Computed values

Calculations on MoCl5 adsorbed on a full inhibitor layer of trichloro(propyl)silane (bound by Si(nPr)Cl3 + H* → SiC3H7Cl2* + HCl; 2.6 per nm²), less one molecule per cell, on NH$_2$/NH-terminated amorphous Si$_3$N$_4$ (4.3 NH$_2$/nm², 4.3 NH/nm²) (cell footprint 1.16 nm²) with transition-state theory on HSE06-D3(BJ)//r2SCAN+rVV10 (remark: not checked against measurements; one patch of a glass that a learned potential made; the slab has a lower form; with estimated vibrations) yield a log10 of the rate constant of molecular desorption in s⁻¹ (250 °C) of 10.0 and a log10 of the rate constant of molecular desorption in s⁻¹ (400 °C) of 12.0.
Calculations on tricarbonyl(cycloheptatriene)molybdenum adsorbed on a full inhibitor layer of trimethoxy(propyl)silane (bound by Si(nPr)(OMe)3 + H* → SiC5H13O2* + CH4O; 2.8 per nm²) on amorphous SiO$_2$ surface with an OH density of 4.1 nm⁻² (cell footprint 1.45 nm²) with transition-state theory on ωB97M-V//r2SCAN+rVV10 (remark: not checked against measurements; one patch of a glass that a learned potential made; the slab has a lower form; with estimated vibrations) yield a log10 of the rate constant of molecular desorption in s⁻¹ (150 °C) of 11.6 and a log10 of the rate constant of molecular desorption in s⁻¹ (250 °C) of 12.8.
With transition-state theory on optB88-vdW//r2SCAN+rVV10, we obtain for trichloro(cyclopentadienyl)hafnium adsorbed on a full inhibitor layer of acetic acid (bound by AcOH → C2H3O2* + ½ H2; 7.6 per nm²), less one molecule per cell, on clean Ru(0001) surface (cell footprint 1.57 nm²) (remark: not checked against measurements; with estimated vibrations) a log10 of the rate constant of molecular desorption in s⁻¹ (150 °C) of 12.3.
Calculations on tricarbonyl(trimethylenemethane)ruthenium adsorbed on a full inhibitor layer of aniline (bound by aniline → C6H6N* + ½ H2; 4.5 per nm²), less one molecule per cell, on clean (100) surface of TiN (cell footprint 1.78 nm²) with transition-state theory on optB88-vdW//r2SCAN+rVV10 (remark: not checked against measurements; with estimated vibrations) yield a log10 of the rate constant of molecular desorption in s⁻¹ (150 °C) of 12.4.
With transition-state theory on ωB97M-V//r2SCAN+rVV10, we obtain for a full inhibitor layer of octylphosphonic acid (bound by OctPO3H2 → OctPO3H2*) on amorphous Al$_2$O$_3$ surface with an OH density of 7.2 nm⁻² (1.11 nm² slab cell, inhibitor loading 4.5 molecules/nm²) (remark: r2SCAN+rVV10 missed its lab check on layers' densities and losses; one patch of a glass that a learned potential made; some protons have moved; the slab has a lower form) a log10 of the rate constant of molecular desorption in s⁻¹ (150 °C) of -2.5, a log10 of the rate constant of molecular desorption in s⁻¹ (250 °C) of 2.3, a log10 of the rate constant of molecular desorption in s⁻¹ (350 °C) of 5.6 and a log10 of the rate constant of molecular desorption in s⁻¹ (450 °C) of 7.9.
Calculations on tetrakis(ethylmethylamido)hafnium adsorbed on a full inhibitor layer of butylphosphonic acid (bound by BuPO3H2 → PC4H10O3* + ½ H2; 5.4 per nm²), less one molecule per cell, on clean W(110) surface (cell footprint 1.48 nm²) with transition-state theory on optB88-vdW//r2SCAN+rVV10 (remark: not checked against measurements; the reference layer relaxed to a lower form; with estimated vibrations) yield a log10 of the rate constant of molecular desorption in s⁻¹ (150 °C) of 10.2 and a log10 of the rate constant of molecular desorption in s⁻¹ (250 °C) of 12.2.